Si2N2O [Cmc2_1, No. 36], boron replacing silicon (B_Si), charge +1, C1 symmetry, local vibrational mode: the 2nd highest of 3, mostly of atoms other than the defect's B, in a phonon gap by r2SCAN meta-GGA → fractional contribution to the kinetic energy of the mode from one nitrogen atom located 1.59 Å from the defect boron 0.26, fractional contribution to the kinetic energy of the mode from one nitrogen atom located 1.64 Å from the defect boron 0.24, fractional contribution to the kinetic energy of the mode from one nitrogen atom located 1.58 Å from the defect boron 0.21, KE(defect B)/KE(mode) 0.08
BCl3 on a GaN(10-10) slab terminated by one OH per top Ga atom and one H per top N atom, coverage 1.01 × 10¹⁴ cm⁻², molecular state by r²SCAN+rVV10 (remark: not checked against measurements; at best metastable, as a reacted form is lower in r2SCAN+rVV10; a bond of the surface opens) → electronic adsorption energy ΔE_ads, exothermic negative -1.73 eV
first transition state in the aqueous oxidation of the Si-Si bond of SiHF2-SiH3 (a cluster model of silicon) by peracetic acid with HF, 3 further explicit waters, etchant at 1 mol/L, its parts already together, multistep oxidation; at this point: Si-O forms and 3 H transfers by ωB97M-V/SMD//B3LYP-D4 → Wiberg bond index (WBI) for the Si-Si bond to the departing group 0.94, IAO atomic charge at the Si centre 1.29 e, IAO partial charge of the leaving silicon atom 0.33 e, bond order (Wiberg) of the nascent Si–O bond 0.27
gas-phase dissociative electron attachment e⁻ + MnCp(CO)2(PF3) → MnCp(CO)2 + PF3⁻ by B2GP-PLYP-D3(BJ)//ωB97X-D3(BJ) (remark: not checked against measurements; the double hybrid and the other functionals disagree; a ground state's spin is unsure; spin-contaminated) → thermochemical reaction threshold ΔE(0 K) 3.69 eV
aqueous reaction Si(NHSiH3)F2-NHSiH3 + H3PO4 + H3O⁺ (Si–N cleavage, silicon nitride cluster model), 3 extra explicit H2O, [preassociated etchant] = 1 M, associative mechanism by r²SCAN-D4/SMD//B3LYP-D4 (remark: this method missed its lab check; the change with temperature is unreliable; ωB97M-V's Si-N barriers are far below those from measured etch rates) → decadic logarithm of the Eyring–Polanyi rate per bond in s⁻¹ at 80 °C with the pre-formed etchant complex at 1 mol dm⁻³ 3.6, decadic logarithm of the Eyring–Polanyi rate per bond in s⁻¹ at 160 °C with the pre-formed etchant complex at 1 mol dm⁻³ 3.6
Ga2O3 (amorphous), O atom (bonded to 3 Ga; 3.14 Å from the defect) at an O vacancy holding one H (charge -1; as H on metal; the missing O was bonded to 3 Ga; nearest metals Ga at 1.5 Å, Ga at 1.8 Å, Ga at 2.2 Å, Ga at 3.3 Å and Ga at 3.4 Å) by r2SCAN meta-GGA (remark: not checked against measurements; a learned potential made the glass; metals trap two of the electrons; without the cell's charged background, about 0.2 eV higher per unit of positive charge; with the core hole its sign may differ) → O 1s binding energy shift in the initial-state approximation, relative to the O mean in the pristine film -0.27 eV, O 1s binding energy shift in the initial-state approximation, relative to the same atom without the defect -0.12 eV
WN [Pm-3m, No. 221], He at a vacancy trap on the W sublattice, nearest neighbors of He: 4 N by r2SCAN meta-GGA (remark: not checked against measurements) → ZPE-uncorrected E_bind(He_i–vacancy) with attraction taken as positive 0.26 eV, interstitial He–vacancy binding energy including zero-point energy (positive = attractive) 0.29 eV
organosilicate glass (SiCOH) with one methyl group to each Si (modelled as Si22C22O33H66), reaction Si-CH3 + CH3OH → Si-OCH3 + CH4 of one molecule with one Si-CH3 bond, at one 1.85 Å bond picked for a low product, with the attacked Si bonded to 3 O and 1 C, and the leaving C to 3 H and 1 Si at angles of 111°, 111° and 112° to the bond, in the product by r²SCAN+rVV10 (remark: the glass is a bond-switching model) → Bader charge on the attacked Si atom 3.26 e, Bader charge on the O atom of the molecule -1.40 e